Computed values

harmonic transition-state theory on r2SCAN+rVV10//rev-vdW-DF2 predicts that the reaction Rh(CH2CHCH2)(CO)2* → Rh(CH2CHCH2)(CO)* + CO* on Rh(111) precovered with 7.9 O per nm² (1.01 nm² cell) (remark: the same calculation in rev-vdW-DF2 missed its lab check on clean surfaces' barriers; the layer rearranges into a higher form than its reference, and a lower one may exist; the saddle has no imaginary mode on a rigid slab; the search may have missed a lower arrangement of the layer; the slab's lower magnetic state isn't used; may be too fast, as any rise to the separated fragments isn't counted) has a log₁₀ of the forward rate constant k_f (s⁻¹) at 200 °C of 7.6, a log₁₀ of the forward rate constant k_f (s⁻¹) at 300 °C of 8.5 and a log₁₀ of the forward rate constant k_f (s⁻¹) at 400 °C of 9.2.

harmonic transition-state theory on rev-vdW-DF2 gives the reaction CH3OH* → CH3O* + H* on Ir(111) precovered with 3.9 CO per nm² (1.03 nm² cell) (remark: this method missed its lab check on clean surfaces' barriers) a log₁₀ of the forward rate constant k_f (s⁻¹) at 200 °C of 6.7, a log₁₀ of the forward rate constant k_f (s⁻¹) at 300 °C of 7.7, a log₁₀ of the forward rate constant k_f (s⁻¹) at 400 °C of 8.4 and a lg(k_rev/s⁻¹) at 300 °C, site-normalised, unit coverages of 9.6.